millerite (NiS) by DFT (r2SCAN) → ΔHf -0.47 eV per atom; vs lab value: formation enthalpy -82 kJ/mol (millerite, 298.15 K)
BiCuO3 (R-3c) by WC → ΔHf -0.78 eV per atom